With ωB97M-V/C-PCM//B3LYP-D4, we obtain for aqueous-phase scission of the hafnium–oxygen bond in HfF3-OHf(OH)3 (a molecular model for HfO2) by the F⁻ ion (3 addl. explicit H2O, 1 M etchant, alt. path (not lowest found), ligand association at the metal first) (remark: this method missed its lab check; the metal has fewer neighbors than in many solids, so may react far more easily than its film; the metal may hold too few waters; ωB97M-V's barriers on metals are below measured ones; forms with a further bridge, which can be much lower, were left out) an overall free-energy barrier ΔG‡ (25 °C, largest climb from the reactants or any earlier minimum) of 81.3 kJ/mol.

Calculations on Si–Si bond cleavage in the SiGe cluster model SiH2(OH)-Si(SiH3)2GeH3 by HF2⁻ in aqueous solution (explicit solvation by 3 further H2O, 1 mol dm⁻³ etchant, by an associative mechanism) with r2SCAN-D4/SMD//B3LYP-D4 (remark: this method missed its lab check; rough, as its top isn't a saddle) yield an overall free-energy barrier ΔG‡ (25 °C, largest climb from the reactants or any earlier minimum) of 52.2 kJ/mol and a common logarithm of the transition-state theory (TST) rate per bond per second in 1 molar etchant at 25 °C of 3.7.

With r2SCAN-D4/SMD//B3LYP-D4, we obtain for the reaction Si(CH3)(OH)2-NHSiH3 + HF + H3PO4 (aq, Si-N cleavage, SiCN cluster model) (3 additional explicit water molecules, 1 M preassociated etchant, associative pathway) (remark: this method missed its lab check; ωB97M-V's Si-N barriers are far below those from measured etch rates) an overall free-energy barrier ΔG‡ (25 °C, largest climb from the reactants or any earlier minimum) of 27.2 kJ/mol and a base-10 logarithm of the per-bond Eyring rate in s⁻¹ at 25 °C and a pre-associated etchant concentration of 1 mol L⁻¹ of 8.0.

With ωB97M-V/SMD//B3LYP-D4, we obtain for the aqueous cleavage of the Ga-O bond of GaCl2(H2O)-OGa(OH)2(H2O) (a cluster model of Ga2O3) by H2O2 (keeping its O-O bond) (3 further explicit waters, etchant at 1 mol/L, a path on which the metal first binds the new group) (remark: this method missed its lab check; the metal has fewer neighbors than in many solids, so may react far more easily than its film; the metal may hold too few waters; ωB97M-V's barriers on metals are below measured ones; forms with a further bridge, which can be much lower, were left out) an overall free-energy barrier ΔG‡ (25 °C, largest climb from the reactants or any earlier minimum) of 30.9 kJ/mol and a common logarithm of the transition-state theory (TST) rate per bond per second in 1 molar etchant at 25 °C of 7.4.

With r2SCAN-D4/SMD//B3LYP-D4, we obtain for the aqueous cleavage of the Mo-O bond of MoO2(OH)-OMoO2OH (a cluster model of MoO3) by HF (3 further explicit waters, etchant at 1 mol/L, a path on which the metal first binds the new group) (remark: this method missed its lab check; the metal has fewer neighbors than in many solids, so may react far more easily than its film; the metal may hold too few waters; ωB97M-V's barriers on metals are below measured ones; forms with a further bridge, which can be much lower, were left out) an overall free-energy barrier ΔG‡ (25 °C, largest climb from the reactants or any earlier minimum) of 28.7 kJ/mol and a common logarithm of the transition-state theory (TST) rate per bond per second in 1 molar etchant at 25 °C of 7.8.

With ωB97M-V/C-PCM//B3LYP-D4, we obtain for Zr-O bond breaking by H2O in the water-solvated Zr(OH)3-OZr(OH)3 cluster model of ZrO2 (model with 2 extra explicit waters, bond hydrolysis in pure water) (remark: this method missed its lab check; rough, as its top isn't a saddle; the metal has fewer neighbors than in many solids, so may react far more easily than its film; the metal may hold too few waters; ωB97M-V's barriers on metals are below measured ones; forms with a further bridge, which can be much lower, were left out) an overall free-energy barrier ΔG‡ (25 °C, largest climb from the reactants or any earlier minimum) of 75.1 kJ/mol and a lg(k/s⁻¹) per bond from Eyring theory in pure H2O at 25 °C of -0.4.

With ωB97M-V/C-PCM//B3LYP-D4, we obtain for B–O scission by HF(aq) + H3O⁺(aq) in borosilicate glass modeled as the B(OH)2–OSi(OH)3 cluster (cluster + 3 explicit waters, 1 mol dm⁻³ etchant as a preassociated complex, alternative path no. 2, associative) (remark: this method missed its lab check) an overall free-energy barrier ΔG‡ (25 °C, largest climb from the reactants or any earlier minimum) of 46.8 kJ/mol.

Calculations on Si–O bond cleavage in the zirconium silicate cluster model SiF3–OZr(OH)3 by F⁻ in aqueous solution (explicit solvation by 3 further H2O, 1 mol dm⁻³ etchant, by an associative mechanism) with LC-ωPBE-D3(BJ)/SMD//B3LYP-D4 (remark: this method missed its lab check; the metal has fewer neighbors than in many solids, so may react far more easily than its film; the metal may hold too few waters; forms with a further bridge, which can be much lower, were left out) yield an overall free-energy barrier ΔG‡ (25 °C, largest climb from the reactants or any earlier minimum) of 44.3 kJ/mol and a common logarithm of the transition-state theory (TST) rate per bond per second in 1 molar etchant at 25 °C of 5.0.

Calculations on the aqueous cleavage of the Si-O bond of Si(OH)3-OB(OH)3⁻ (a cluster model of borosilicate glass) by OH⁻ with N(CH3)4⁺ (3 additional explicit water molecules, 1 M preassociated etchant, associative pathway) with ωB97M-V/C-PCM//B3LYP-D4 (remark: this method missed its lab check) yield an overall free-energy barrier ΔG‡ (25 °C, largest climb from the reactants or any earlier minimum) of 58.4 kJ/mol and a base-10 logarithm of the per-bond Eyring rate in s⁻¹ at 25 °C and a pre-associated etchant concentration of 1 mol L⁻¹ of 2.6.

With LC-ωPBE-D3(BJ)/SMD//B3LYP-D4, we obtain for Al–As bond cleavage in Al(OH)2(H2O)-AsH2 (a cluster model of AlAs) by OH⁻ in aqueous solution (3 additional explicit water molecules, 1 M etchant, hydrolysis) (remark: this method missed its lab check; the metal has fewer neighbors than in many solids, so may react far more easily than its film; the metal may hold too few waters; ωB97M-V's barriers on metals are below measured ones) an overall free-energy barrier ΔG‡ (25 °C, largest climb from the reactants or any earlier minimum) of 27.7 kJ/mol and a common logarithm of the transition-state theory (TST) rate per bond per second in 1 molar etchant at 25 °C of 7.9.

Calculations on the aqueous cleavage of the Si-Ge bond of SiH3-GeH3 (a cluster model of SiGe) by NH2O⁻ (3 further explicit waters, etchant at 1 mol/L, associative path) with ωB97M-V/C-PCM//B3LYP-D4 (remark: this method missed its lab check; ωB97M-V's barriers for Ge and SiGe are far above those from measured etch rates) yield an overall free-energy barrier ΔG‡ (25 °C, largest climb from the reactants or any earlier minimum) of 43.4 kJ/mol and a common logarithm of the transition-state theory (TST) rate per bond per second in 1 molar etchant at 25 °C of 5.2.

Calculations on aqueous-phase scission of the silicon–oxygen bond in SiH2(GeH3)-OH (a molecular model for SiGe) by the F⁻ ion (explicit solvation by 3 further H2O, 1 mol dm⁻³ etchant, by an associative mechanism) with PBE0-D3(BJ)/SMD//B3LYP-D4 (remark: this method missed its lab check; rough, as its top isn't a saddle) yield an overall free-energy barrier ΔG‡ (25 °C, largest climb from the reactants or any earlier minimum) of 82.0 kJ/mol and a common logarithm of the transition-state theory (TST) rate per bond per second in 1 molar etchant at 25 °C of -1.6.

With PBE0-D3(BJ)/SMD//B3LYP-D4, we obtain for the Ge–O bond-breaking reaction in aqueous HF2⁻ etching of SiGe oxide, modeled by the Ge(OH)F2-OSiH3 cluster (3 additional explicit H₂O, etchant at 1 mol L⁻¹, alternative pathway (associative) rather than the lowest found) (remark: this method missed its lab check; rough, as a constrained structure stands in for a saddle) an overall free-energy barrier ΔG‡ (25 °C, largest climb from the reactants or any earlier minimum) of 40.2 kJ/mol.

With ωB97M-V/C-PCM//B3LYP-D4, we obtain for the aqueous reaction Si(NHSiH3)(OH)2-NHSiH3 + HF + HCl (Si–N cleavage, silicon nitride cluster model) (3 additional explicit water molecules, 1 M preassociated etchant, associative pathway) (remark: this method missed its lab check; ωB97M-V's Si-N barriers are far below those from measured etch rates) an overall free-energy barrier ΔG‡ (25 °C, largest climb from the reactants or any earlier minimum) of 27.6 kJ/mol and a base-10 logarithm of the per-bond Eyring rate in s⁻¹ at 25 °C and a pre-associated etchant concentration of 1 mol L⁻¹ of 8.0.

With r2SCAN-D4/SMD//B3LYP-D4, we obtain for silicon oxidation by aqueous H2O2 in the cluster approximation (Si-Si bond of Si(SiH3)(OH)2-SiH3) (stepwise oxidative pathway, 1 M etchant, 2 added explicit waters) (remark: this method missed its lab check) an overall free-energy barrier ΔG‡ (25 °C, largest climb from the reactants or any earlier minimum) of 63.8 kJ/mol and a common logarithm of the transition-state theory (TST) rate per bond per second in 1 molar etchant at 25 °C of 1.6.

Calculations on the aqueous oxidation of the Ge-Ge bond of Ge(OGeH3)(GeH3)2-GeH3 (a cluster model of germanium under its native oxide) by H2O2 (3 additional explicit water molecules, 1 M etchant, single-step oxidation) with r2SCAN-D4/SMD//B3LYP-D4 (remark: this method missed its lab check; another saddle is lower in this method; ωB97M-V's barriers for Ge and SiGe are far above those from measured etch rates) yield an overall free-energy barrier ΔG‡ (25 °C, largest climb from the reactants or any earlier minimum) of 109.5 kJ/mol and a common logarithm of the transition-state theory (TST) rate per bond per second in 1 molar etchant at 25 °C of -6.4.

With ωB97M-V/C-PCM//B3LYP-D4, we obtain for Si–N bond cleavage by H3PO4 together with H3O⁺ in the silicon nitride cluster model Si(NH2)F2-N(SiH3)2 in aqueous solution (associative route in 1 M pre-associated etchant with 3 extra explicit solvent waters, an alternative to the lowest-lying route located) (remark: this method missed its lab check; rough, as a constrained structure stands in for a saddle; ωB97M-V's Si-N barriers are far below those from measured etch rates) an overall free-energy barrier ΔG‡ (25 °C, largest climb from the reactants or any earlier minimum) of 48.7 kJ/mol.

Calculations on the aqueous cleavage of the Si-O bond of Si(OSiH3)2(O⁻)-OSiH3 (a cluster model of SiO2 in an alkali) by OH⁻ (explicit solvation by 3 further H2O, 1 mol dm⁻³ etchant, by an associative mechanism) with ωB97M-V/C-PCM//B3LYP-D4 (remark: this method missed its lab check; continuum solvation is poor at so high a charge) yield an overall free-energy barrier ΔG‡ (25 °C, largest climb from the reactants or any earlier minimum) of 76.4 kJ/mol and a common logarithm of the transition-state theory (TST) rate per bond per second in 1 molar etchant at 25 °C of -0.6.

Calculations on aqueous-phase scission of the tantalum–oxygen bond in TaO(OH)2-OTaO(OH)2 (a molecular model for Ta2O5) by the F⁻ ion (4 added explicit waters, c(etchant) = 1 mol/L, via initial addition of the new group to the metal) with r2SCAN-D4/SMD//B3LYP-D4 (remark: this method missed its lab check; the metal has fewer neighbors than in many solids, so may react far more easily than its film; the metal may hold too few waters; ωB97M-V's barriers on metals are below measured ones; forms with a further bridge, which can be much lower, were left out) yield an overall free-energy barrier ΔG‡ (25 °C, largest climb from the reactants or any earlier minimum) of 55.4 kJ/mol and a common logarithm of the transition-state theory (TST) rate per bond per second in 1 molar etchant at 25 °C of 3.1.

Calculations on the aqueous cleavage of the Si-N bond of Si(NH2)F2-NHSiH3 (a cluster model of silicon nitride) by water (helped by NH3) (3 further explicit waters, etchant at 1 mol/L, an alternative to the lowest path found, associative path) with ωB97M-V/SMD//B3LYP-D4 (remark: this method missed its lab check; ωB97M-V's Si-N barriers are far below those from measured etch rates) yield an overall free-energy barrier ΔG‡ (25 °C, largest climb from the reactants or any earlier minimum) of 46.7 kJ/mol.

Calculations on Zr–O bond cleavage in Zr(OH)3-OZr(OH)3 (a cluster model of ZrO2) by OH⁻ in aqueous solution (3 additional explicit water molecules, 1 M etchant, hydrolysis) with ωB97M-V/SMD//B3LYP-D4 (remark: this method missed its lab check; the metal has fewer neighbors than in many solids, so may react far more easily than its film; the metal may hold too few waters; ωB97M-V's barriers on metals are below measured ones; forms with a further bridge, which can be much lower, were left out) yield an overall free-energy barrier ΔG‡ (25 °C, largest climb from the reactants or any earlier minimum) of 47.3 kJ/mol and a common logarithm of the transition-state theory (TST) rate per bond per second in 1 molar etchant at 25 °C of 4.5.

Calculations on the aqueous cleavage of the Si-O bond of SiH2(GeH3)-OH (a cluster model of SiGe) by HF with H3O⁺ (3 further explicit waters, etchant at 1 mol/L, its parts already together, associative path) with ωB97M-V/C-PCM//B3LYP-D4 (remark: this method missed its lab check) yield an overall free-energy barrier ΔG‡ (25 °C, largest climb from the reactants or any earlier minimum) of 53.1 kJ/mol and a base-10 logarithm of the per-bond Eyring rate in s⁻¹ at 25 °C and a pre-associated etchant concentration of 1 mol L⁻¹ of 3.5.

Calculations on the aqueous cleavage of the Si-Br bond of Si(SiH3)3-Br (a cluster model of silicon after a halogen's etch) by water (1 further explicit water, in pure water, associative path) with PBE0-D3(BJ)/SMD//B3LYP-D4 (remark: this method missed its lab check; rough, as its top isn't a saddle) yield an overall free-energy barrier ΔG‡ (25 °C, largest climb from the reactants or any earlier minimum) of 70.7 kJ/mol and a lg(k/s⁻¹) per bond from Eyring theory in pure H2O at 25 °C of 0.4.

With LC-ωPBE-D3(BJ)/SMD//B3LYP-D4, we obtain for the aqueous cleavage of the Ge-N bond of GeF3-NHGe(OH)3 (a cluster model of the oxidised surface of a nitride of Ge) by HF2⁻ (3 further explicit waters, etchant at 1 mol/L, an alternative to the lowest path found, associative path) (remark: this method missed its lab check; rough, as a constrained structure stands in for a saddle) an overall free-energy barrier ΔG‡ (25 °C, largest climb from the reactants or any earlier minimum) of 51.0 kJ/mol.

With PBE0-D3(BJ)/SMD//B3LYP-D4, we obtain for the aqueous cleavage of the Si-Si bond of SiH2(SiH3)-SiH3 (a cluster model of silicon) by HF2⁻ (2 further explicit waters, etchant at 1 mol/L, associative path) (remark: this method missed its lab check) an overall free-energy barrier ΔG‡ (25 °C, largest climb from the reactants or any earlier minimum) of 106.7 kJ/mol and a common logarithm of the transition-state theory (TST) rate per bond per second in 1 molar etchant at 25 °C of -5.9.

Calculations on the aqueous Si(OH)3-CH2Si(OH)3 + F⁻ reaction (Si-C cleavage, SiC or SiCO cluster model) (explicit solvation by 3 further H2O, 1 mol dm⁻³ etchant, by an associative mechanism) with r2SCAN-D4/SMD//B3LYP-D4 (remark: this method missed its lab check) yield an overall free-energy barrier ΔG‡ (25 °C, largest climb from the reactants or any earlier minimum) of 117.1 kJ/mol and a common logarithm of the transition-state theory (TST) rate per bond per second in 1 molar etchant at 25 °C of -7.7.

With LC-ωPBE-D3(BJ)/SMD//B3LYP-D4, we obtain for silicon oxidation by aqueous H2O2 in the cluster approximation (Si-Si bond of SiH2(SiH3)-SiH3) (4 addl. explicit H2O, 1 M etchant, alt. path (not lowest found), stepwise oxidation) (remark: this method missed its lab check; a structure keeps a stray imaginary mode) an overall free-energy barrier ΔG‡ (25 °C, largest climb from the reactants or any earlier minimum) of 147.7 kJ/mol.

Calculations on Al-N bond breaking by H2O in the water-solvated Al(OH)F(H2O)-NHAl(OH)2(H2O) cluster model of AlN (model with 3 extra explicit waters, bond hydrolysis in pure water) with PBE0-D3(BJ)/SMD//B3LYP-D4 (remark: this method missed its lab check; the metal has fewer neighbors than in many solids, so may react far more easily than its film; the metal may hold too few waters; ωB97M-V's barriers on metals are below measured ones; forms with a further bridge, which can be much lower, were left out) yield an overall free-energy barrier ΔG‡ (25 °C, largest climb from the reactants or any earlier minimum) of 48.3 kJ/mol and a lg(k/s⁻¹) per bond from Eyring theory in pure H2O at 25 °C of 4.3.

Calculations on the aqueous cleavage of the Ge-Ge bond of Ge(OGeH3)(GeH3)2-GeH3 (a cluster model of germanium under its native oxide) by HF2⁻ (3 further explicit waters, etchant at 1 mol/L, an alternative to the lowest path found, associative path) with LC-ωPBE-D3(BJ)/SMD//B3LYP-D4 (remark: this method missed its lab check; rough, as a constrained structure stands in for a saddle; ωB97M-V's barriers for Ge and SiGe are far above those from measured etch rates) yield an overall free-energy barrier ΔG‡ (25 °C, largest climb from the reactants or any earlier minimum) of 148.4 kJ/mol.

Calculations on the aqueous cleavage of the Si-N bond of Si(NH2)(OH)2-NHSiH3 (a cluster model of silicon nitride) by HF with H3O⁺ (3 further explicit waters, etchant at 1 mol/L, its parts already together, associative path) with LC-ωPBE-D3(BJ)/SMD//B3LYP-D4 (remark: this method missed its lab check; probably overstates the barrier, as another protonated group would leave first; rough, as its top isn't a saddle; ωB97M-V's Si-N barriers are far below those from measured etch rates) yield an overall free-energy barrier ΔG‡ (25 °C, largest climb from the reactants or any earlier minimum) of 30.6 kJ/mol and a base-10 logarithm of the per-bond Eyring rate in s⁻¹ at 25 °C and a pre-associated etchant concentration of 1 mol L⁻¹ of 7.4.

Calculations on the aqueous cleavage of the Si-C bond of Si(OH)3-CH2SiH3 (a cluster model of SiC or SiCO) by water (6 further explicit waters, in pure water, an alternative to the lowest path found, dissociative path) with r2SCAN-D4/SMD//B3LYP-D4 (remark: this method missed its lab check; rough, as a constrained structure stands in for a saddle) yield an overall free-energy barrier ΔG‡ (25 °C, largest climb from the reactants or any earlier minimum) of 160.6 kJ/mol.

Calculations on the splitting of the silicon model compound SiH2(SiH3)-SiH3 at the Si-Si bond by the F⁻ anion in water (4 additional explicit H₂O, etchant at 1 mol L⁻¹, alternative pathway (associative) rather than the lowest found) with DLPNO-CCSD(T)/CBS//B3LYP-D4 plus ωB97M-V/SMD solvation (remark: this method missed its lab check) yield an overall free-energy barrier ΔG‡ (25 °C, largest climb from the reactants or any earlier minimum) of 125.6 kJ/mol.